First-principles data

formula	symmetry	case	theory	remark	result
Cd2ZnS3	No. 31	-	DFT-HSE06	-	volume 24 Å³/atom
molybdenum digermanide	No. 62	-	TPSS	-	density of states within about 0.4 eV of the Fermi level 0.158 states/eV per atom
YAg7Al5	C2	neutral Ag vacancy (next to 5 Ag, 5 Al and 2 Y), 26-atom cell, from the pure elements	DFT-PBEsol	-	formation energy 1.1 eV
Ge5Si3C2	No. 44	(010) surface plane, 7.3 Å film	DFT-HSE06	-	density of states within about 0.2 eV of the Fermi level 0.150 states/eV per atom
alpha2-trititanium aluminide	-	(10-11) surface plane, 6.7 Å film	PET-MAD-S 1.6 (machine-learned potential)	-	surface energy 2.4 J/m2
AgBS2	-	slab cut parallel to the (001) plane, about 9 Å thick (on the ordered crystal's own axes), with Te for the outermost S	DFT-r2SCAN	-	electron affinity 4.1 eV
2H-copper aluminum dioxide	-	Sc substituting for Cu (Sc_Cu), 1 in 8	mBEEF	doubtful: it includes the strain energy of another functional's geometry	substitution energy -1.0 eV
Pt2CoPdNi12	No. 42	-	DFT-r2SCAN	-	mean distance from Pd to its 12 nearest neighbours 2.579 Å
MgCdHg3S5	No. 160	(11-20) surface plane, 8.3 Å film	PET-OMAD-S (machine-learned potential)	-	surface energy 0.3 J/m2
CuSnBiTe3	P21/m	-	BEEF-vdW	-	calculated band gap 0.0 eV
cubic dizirconium carbide	-	-	vdW-DF3-opt1	-	density of states within about 0.4 eV of the Fermi level 0.463 states/eV per atom
KZn4P3	R-3m	Hg substituting for Zn (4-fold site), 1 in 16	vdW-DF-cx	doubtful: it includes the strain energy of another functional's geometry	substitution energy 0.6 eV
Ta3NbO6	No. 2	-	DFT-PBEsol	-	calculated band gap 0.4 eV
Hf12Co3Pt	Fm-3	-	DFT-PBEsol	-	density of states within about 0.4 eV of the Fermi level 1.224 states/eV per atom
Fe4Ni	R-3m	-	SOGGA	doubtful: it includes the strain energy of another functional's geometry	formation energy 0.1 eV/atom
RbY2TlS4	P-6m2	(11-20) surface, 6.0 Å film	DFT-HSE06	-	calculated smallest direct gap 2.838 eV
Pd3S	Cmcm	Br substituting for S, 1 in 8	DFT-r2SCAN	-	substitution energy 1.8 eV
LaWB4	No. 65	-	AM05	doubtful: it includes the strain energy of another functional's geometry	formation energy -0.5 eV/atom
magnesium dioxide	No. 205	Br substituting for O (Br_O), 1 in 32	rSCAN	doubtful: it includes the strain energy of another functional's geometry	substitution energy 4.0 eV
Mo2S3Te	Pmm2	In substituting for Mo (site 4 of 4), 1 in 8	MACE-MPA-0 (machine-learned potential)	doubtful: it includes the strain energy of another functional's geometry	substitution energy 4.0 eV
BaPtSnGe2	No. 107	neutral Ge on the Pt site (Ge_Pt), 25-atom cell	DFT-r2SCAN	-	density of states within about 0.4 eV of the Fermi level 0.313 states/eV per atom
Sc4C2F3	P-3m1	sheet, 1 layer	r2SCAN+D3(BJ)	-	formation energy -2.3 eV/atom
disodium peroxide	No. 194	(11-20) surface plane, 5.5 Å film	TASK	-	ionization energy 2.9 eV
Sr3Cu2Zn2Sb4	No. 164	Ga substituting for Zn (Ga_Zn), 1 in 6	DFT-r2SCAN	-	substitution energy 0.7 eV
Ta2WAlC2	No. 156	neutral vacant W site (Va_W) (6-fold site), 48-atom cell	r2SCAN+SOC	-	density of states within about 0.4 eV of the Fermi level 0.262 states/eV per atom
MgIn2Te4	Ama2	-	DFT-PBEsol	-	hole mass (harmonic mean over directions) 0.246 m_e
Hf6MnZn5	No. 71	-	DFT-PBEsol	-	lowest optical phonon at the zone centre (negative if imaginary) 50.59 cm⁻¹
shortite Na2Ca2C3O9	-	B substituting for C (B_C) (site 1 of 2), 1 in 6	DFT (LDA)	doubtful: it includes the strain energy of another functional's geometry	substitution energy -0.2 eV
NbMoCo8Al2	P3m1	neutral Mo-on-Al antisite (next to 3 Al, 12 Co and 1 Mo), 36-atom cell, from the pure elements	r2SCAN+rVV10	doubtful: it includes the strain energy of another functional's geometry	formation energy 0.5 eV
Sn2Ge7C3	No. 8	-	DFT (LDA)	-	density of states within about 0.4 eV of the Fermi level 0.069 states/eV per atom
Pt8Ni	No. 139	-	optB88-vdW	doubtful: it includes the strain energy of another functional's geometry	formation energy 0.0 eV/atom
anti-CdI2-type ditantalum carbide	-	Ir substituting for Ta (Ir_Ta), 16.7% Ir	DFT (LDA)	-	density of states within about 0.4 eV of the Fermi level 0.463 states/eV per atom